Computed values

Q: What does DFT (PBEsol) give for a slab of Si(111) (surface site fractions ⅔ I and ⅓ H, lattice strain +1%)?
A: The grafting energy is -0.447 eV per site.